First-principles data

r2SCAN+rVV10 gives F-43m LiZnN(110) on Fd-3m Ge(110) a work of separation of 1.53 J/m², a shortest distance across of 1.94 Å and an interface dipole of -1.31 eV.

r2SCAN+rVV10 gives orthorhombic silver metasilicate (011) on cubic ScNiBi(110) a work of separation of 2.34 J/m², a shortest distance across of 2.05 Å and an interface dipole of 0.462 eV.

r2SCAN+rVV10 predicts that C15 NdMg2(100) on tetragonal Y2BiO2(001) has a work of separation of 2.19 J/m², a shortest distance across of 2.89 Å and a contact potential of -1.87 eV.

r2SCAN+rVV10 predicts that fcc platinum(111) on tetragonal Cr5B3(112), coincidence cell 3 has a work of separation of 5.42 J/m², a shortest distance across of 2.09 Å and a contact potential of 0.798 eV.

r2SCAN+rVV10 gives Pm-3m BaZrO3(100) on Fm-3m NaBr(100) a work of separation of 0.953 J/m², a shortest distance across of 2.78 Å and an interface dipole of -1.37 eV.

r2SCAN+rVV10 predicts that R3m InSe(0001) on Immm Na2PtO2(001) has a work of separation of 0.336 J/m², a shortest distance across of 2.94 Å and an interface dipole of 1.33 eV.

r2SCAN+rVV10 predicts that I4/mmm RbAgO(100) on I-42d AgGaS2(103) has a work of separation of 0.973 J/m², a shortest distance across of 1.81 Å and an interface dipole of -2.98 eV.

r2SCAN+rVV10 gives R-3c AlF3(10-14) on Pm-3m PbTiO3(110) a work of separation of 1.17 J/m², a shortest distance across of 1.77 Å and an interface dipole of 4.73 eV.

r2SCAN+rVV10 predicts that cubic gallium antimonide (110) on cubic indium arsenide (110) has a work of separation of 1.39 J/m², a shortest distance across of 2.45 Å and an interface dipole of -0.00473 eV.

r2SCAN+rVV10 predicts that trigonal GST(0001) on orthorhombic RuGa2(010) has a work of separation of 1.12 J/m², a shortest distance across of 2.60 Å and an interface dipole of -0.540 eV.

r2SCAN+rVV10 gives hexagonal AuSn(10-10) on β-Mo2N(001) a work of separation of 2.30 J/m², a shortest distance across of 2.62 Å and a contact potential of 0.655 eV.

r2SCAN+rVV10 predicts that hexagonal manganese telluride (10-10) on hexagonal cadmium sulfide (10-10) has a work of separation of 0.678 J/m², a shortest distance across of 2.50 Å and an interface dipole of 0.228 eV.